Computed values

Task: estimate the r²SCAN-D4//ωB97X-D3(BJ) result for the gas-phase dissociative ionization e⁻ + Si(OMe)3(OAc) → Si(OMe)3⁺ + OAc + 2 e⁻ (remark: not checked against measurements).
Answer: reaction threshold energy from thermochemistry at 0 K 11.13 eV

Q: What does PBE0-D3(BJ)//ωB97X-D3(BJ) give for dissociative electron attachment to gas-phase SnF3(OH) yielding F⁻ and SnF2(OH) (remark: not checked against measurements)?
A: The reaction threshold energy from thermochemistry at 0 K is 1.23 eV.